First-principles data

DFT-r2SCAN predicts that NbRu2Ge in Fm-3m, cubic (at the lattice parameters of HfRu2Ge) has an avg. NN distance r_NN of 2.691 Å and an average Nb-site bond length (8 nearest neighbors) of 2.691 Å.

DFT-r2SCAN gives Cs2Cd2SSe2 in C2/m (on the lattice of Rb2Cd2SSe2) an avg. NN distance r_NN of 2.766 Å and an average Cs-site bond length (2 nearest neighbors) of 3.312 Å.

DFT-r2SCAN predicts that MgCd2Zn3Se6 in P3m1 (on the lattice of MgCd2Zn3S6) has an avg. NN distance r_NN of 2.404 Å and an average Se-site bond length (4 nearest neighbors) of 2.428 Å.

DFT-r2SCAN predicts that ordered Hf0.75Ti0.25O2 in C2/m, monoclinic (ε_biax = -2.4% in the (001) plane, all other strains zero) has an avg. NN distance r_NN of 1.983 Å, a shortest O–neighbor distance in the first coordination shell of 1.946 Å and a largest O–ligand distance in the first coordination shell of 2.068 Å.